DFT results

| compound | symmetry | theory | average Na vibrational frequency ωav [cm⁻¹] | average Ba vibrational frequency ωav [cm⁻¹] | average Mg vibrational frequency ωav [cm⁻¹] | average P vibrational frequency ωav [cm⁻¹] | average O vibrational frequency ωav [cm⁻¹] |
|---|---|---|---|---|---|---|---|
| Na2BaMg(PO4)2 | P-3 | r²SCAN | 176 | 102 | 324 | 648 | 489 |